Simulation summary

| formula | symmetry | method | result |
|---|---|---|---|
| Sr₂EuReO₆ | P2₁/c | r2SCAN | magnetic polarization J 0.65 T; spin polarisation at the Fermi level 100 % |
| KBa₂PuO₆ | P2₁/c | r2SCAN | magnetic polarization J 0.066 T |